Calculated properties

We ran r²SCAN+rVV10 on the etch step (*Ge)(*Si)SiF2 + F(g) → (*Ge)SiF3 + *Si• (F• breaking the Si-Si back bond; once the site has reacted with 1 F2) on Si0.5Ge0.5(100)-(2×1), with one F on each dimer atom (at a site where one Si atom starts bonded to F at 1.59, F at 1.59, Si at 2.34, Ge at 2.38 Å, 1.22 nm² cell) (remark: this method missed its lab check on barriers; no saddle was found; one random arrangement of the alloy; semilocal DFT tends to lower or remove radicals' barriers; the path was followed in a higher electronic state) and found that its energy barrier from the start of the reaction path is 0.00 eV.

We ran rev-vdW-DF2 on one Mo atom on a free-standing trigonal-prismatic (1H) NbS₂ monolayer lacking one S atom in the upper face and the S atom directly beneath it (where it lands, in a periodic sheet of 46 atoms) and found that its work function on the side with the atom is 5.82 eV.

We ran HISS on one Cl atom replacing one O atom in amorphous In-Ga-Zn oxide (In:Ga:Zn atomic ratio 5:1:3) (at an O site originally bonded to Zn at 1.99 Å, In at 2.08 Å, Zn at 2.12 Å, In at 2.19 Å, Fermi level at the conduction band minimum, against ½Cl2 and ½O2) (remark: a learned potential made the glass; not checked against measurements; one site in one model; may include the glass's own relaxation; includes a lasting rearrangement of the glass) and found that its defect formation energy, q = -1 is 3.59 eV.

When a Zn atom (bonded to 3 O at 1.84 to 1.99 Å) in low-density a-InGaZnO₄ (ρ = 4.75 g/cm³) (defect-free, quenched sample 6) is calculated with HSE06 on r²SCAN geometries (remark: such values missed their lab check; a learned potential made the glass), the ⁶⁷Zn C_Q is 51.5 MHz.

When Zr substituting for Ga at the (110) antiphase boundary in gallium arsenide (F4̄3m, no. 216) (after sliding sideways from the ideal structure, charge +1) is calculated with HSE06 on r²SCAN geometries (VASP) (remark: not checked against measurements), the E_seg at the site nearest the fault plane, negative for binding is 0.573 eV and the E_seg at the most stable site near the fault, negative for binding is -0.068 eV.

When cadmium telluride (F4̄3m, no. 216) (in tension along [110], other stresses relaxed) is calculated with r2SCAN, the volumetric strain at a tensile strain of 26.2% is -3.2 % and the volumetric strain at a tensile strain of 27.5% is -4.5 %.

We ran a collision-limit estimate on ωB97M-V//PBE0-D3(BJ) with Lindemann falloff on the gas-phase reaction SiBr3CH3 → SiBr3 + CH3 (remark: not checked against measurements) and found that its log10 of an upper bound on the rate constant in s⁻¹ at 300 °C, in 100 Pa of N₂ is -16.3.

When the mean line of the regular Zn atoms inside the amorphous InGaZnO4 in a stack of a-HfO₂ on a-InGaZnO₄ is calculated with PBEsol on HSE06 geometries (remark: one small model of the interface), the standard deviation of the initial-state Zn 2p core-level shift across atoms is 0.27 eV.

When the reaction Ru(tmm)(CO)3 → Ru(tmm)(CO)2* + CO* (Ru(tmm)(CO)3 = tricarbonyl(trimethylenemethane)ruthenium) at a full inhibitor layer of butylamine (bound by BuNH2 → C4H10N* + ½ H2; 2.5 per nm²), less one molecule per cell, on Ru(0001) (clean surface) (1.57 nm² cell, gas at 10 Pa) is calculated with transition-state theory on rev-vdW-DF2//r²SCAN+rVV10 (remark: not checked against measurements; with estimated vibrations), the Arrhenius E_a of the reaction from the adsorbed state at 250 °C is 0.17 eV, the base-10 logarithm of the unimolecular rate constant from the adsorbed state in s⁻¹ at 250 °C is 11.5, the log10 k_r (reverse reaction, k_r in s⁻¹) at 250 °C is 9.8 and the log10(forward TOF / s⁻¹) at 250 °C, without the back reaction is 4.2.

We ran DD-r²SCAN on Li incorporated on the Zr sublattice in monoclinic zirconium dioxide (P2₁/c, no. 14) (net spin 1 μB at charge 0 and 0 μB at charge -1) (remark: the host also self-traps holes; such barriers missed their lab check, and real ones can be far lower) and found that its activation barrier for capture of a hole at charge -1, Marcus model is 0.02 eV.

We ran PBE0-D3(BJ)//ωB97X-D3(BJ) on the gas-phase ion-pair formation e⁻ + CrO2HEt → CrO2Et⁺ + H⁻ + e⁻ (remark: not checked against measurements) and found that its 0 K thermochemical threshold energy is 10.58 eV.

We ran rev-vdW-DF2 on the band of the Si-H stretch of SiH bonded to Ge and two Si (one mode per cell) at the reacting site after the step SiH2* → SiH* + H* (bridging neighbouring atoms of two dimers in one row (Si and Ge)) on 2×1 Si(001) surface (clean except at the reaction site) (2.4 nm² cell) (remark: not checked against measurements; the product may have lower forms) and found that its infrared intensity per cell for polarization perpendicular to the surface is 2.3 km/mol.

We ran r2SCAN on Co on Al's site in RhAl (Pm-3m) (remark: not checked against measurements) and found that its ΔE_f relative to the most stable Co site (Rh-rich limit set by E_f = 0 for a native defect) is 0.00 eV, its ΔE_f relative to the most stable Co site (Al-rich limit set by E_f = 0 for a native defect) is 2.22 eV and its formation energy relative to the most stable Co site, at the midpoint of the chemical potential range is 0.59 eV.

We ran rev-vdW-DF2 on SiH₂I(ads) on the mixed Mo–Si termination of tetragonal MoSi₂(110) (remark: this method missed its lab check; some starts fell apart, so it may be short-lived) and found that its energy of formation from SiH₄(g), HI(g) and H₂(g) is -2.42 eV.

When the reaction HfCp2Cl2 → C10H9Cl2Hf* + H* (by C-H scission; HfCp2Cl2 = dichlorobis(cyclopentadienyl)hafnium) at a full inhibitor layer of acetic acid (bound by AcOH → C2H3O2* + ½ H2; 7.4 per nm²) on W(110) (clean surface) (1.48 nm² cell, gas at 10 Pa) is calculated with transition-state theory on optB88-vdW//r²SCAN+rVV10 (remark: not checked against measurements; from a constrained structure, not a true saddle; the inhibitors move aside, over an unknown barrier; with estimated vibrations), the base-10 logarithm of the unimolecular rate constant from the adsorbed state in s⁻¹ at 250 °C is -48.2.

We ran ωB97X-D3(BJ) on gaseous NbI3 (name: niobium triiodide) and found that its vibrational wavenumber in the harmonic approximation (mode 1 out of 6, lowest first) is 26 1/cm, its vibrational wavenumber in the harmonic approximation (mode 2 out of 6, lowest first) is 40 1/cm, its vibrational wavenumber in the harmonic approximation (mode 3 out of 6, lowest first) is 46 1/cm, its vibrational wavenumber in the harmonic approximation (mode 4 out of 6, lowest first) is 175 1/cm, its vibrational wavenumber in the harmonic approximation (mode 5 out of 6, lowest first) is 256 1/cm and its vibrational wavenumber in the harmonic approximation (mode 6 out of 6, lowest first) is 304 1/cm.